Computed values

[LDA] Sr4SSe3 [P4/mmm] (remark: doubtful: it includes the strain energy of another functional's geometry): ΔEf = -2.14 eV/atom
[RPA@PBEsol] MnS2 [P-3m1] (remark: doubtful: it includes the strain energy of another functional's geometry): ΔEf = -0.72 eV/atom; vs lab value: MnS2 (Pa-3): formation enthalpy -225.71 kJ/mol (298 K)
[TASK] V3Te2Se4 [Cm], uniaxially strained by -2% along [010]: density of states within about 0.2 eV of the Fermi energy = 0.466 states/eV per atom
[PET-OMat-S (machine-learned potential)] W2IrPtNi2 [P4mm], at the lattice parameters of W2CoPtNi2: bulk modulus B0 = 327 GPa
[r2SCAN+rVV10] C2H4P4 [Cc] (remark: doubtful: it includes the strain energy of another functional's geometry): ΔEf = 0.11 eV/atom
[HSE06] ZrMo3Se6Te2 [P3m1]: density of states within about 0.4 eV of the Fermi energy = 0.270 states/eV per atom
[HSE06+D3(BJ)] SnO [Pmn21], under +5.4% shear between [001] and [010]: theoretical smallest direct gap = 2.739 eV, directionally averaged hole effective mass (harmonic mean) = 0.660 m₀; vs lab value: unstrained SnO (P4/nmm): smallest direct gap 2.27 eV
[PBEsol] CdPbSSe [R3m] (remark: without LO-TO splitting): ω_max(Γ) = 203 cm⁻¹
[PBEsol] NaMoF6 [Fm-3m] (remark: doubtful: the average over energy may be far from the value at the Fermi level itself, and can even change the other way): density of states within about 0.2 eV of the Fermi energy = 0.978 states/eV per atom
[HSE06] NaLuRhSb [P-43m]: density of states within about 0.4 eV of the Fermi energy = 0.155 states/eV per atom
[AM05] PbMg2ZnTe4 [Pmm2]: mean atomic volume = 35.1 Å³ per atom
[MEAM (force field)] L10 NiFe [P4/mmm], uniaxially strained by +1.5% along [110] (remark: without LO-TO splitting): ω_max(Γ) = 262 cm⁻¹
[r2SCAN+D3(BJ)] ScTlTe3 [Cmc21]: ρ = 6.292 g cm⁻³, avg. NN distance rNN = 2.867 Å, lattice constant a = 4.316 Å, cell length b = 21.69 Å, unit cell dimension c = 7.130 Å, mean distance d_avg of the 4 nearest atoms from the Tl site = 2.877 Å
[PBEsol+SOC] Heusler FeCo2Ge [Fm-3m], -1% (001) biaxial strain: highest spin magnetic moment among all atomic sites = 2.737 μB, largest magnitude of the atomic orbital moment μL = 0.067 μB
[HSE06] Sr2MoO5 [I4mm], at the lattice parameters of Ba2MoO5: theoretical E_gap = 4.84 eV
[PBEsol+DMFT] ZrFePd2 [I4/mmm]: max. long-lived d moment (PM state) = 2.378 μB, maximum short-time (τ = 0) d-shell moment = 2.607 μB